Calculated properties

formula & symmetry & case & functional & result \\
\hline
SnGe4Si7 & Cm, No. 8 & under uniaxial strain of +1.5% in the [010] direction & PBE & hole mass (harmonic mean over directions) 0.141 m_e; energy relative to the unstrained cell 2.019 meV/atom; uniaxial stress, positive in tension 1.902 GPa \\
MgFeAs2O7 & C2, No. 5 & - & r2SCAN & largest spin moment on one atom 3.670 μB \\
ordered Sn0.5Ge0.5Se & Cm, No. 8 & - & PET-OMat-S (machine-learned potential) & lowest optical phonon at the zone centre (negative if imaginary) 69.14 cm⁻¹ \\
ordered Mg0.5Cd0.5Te & P-4m2, No. 115 & - & MACE-MPA-0 (machine-learned potential) & volume 36 Å³/atom \\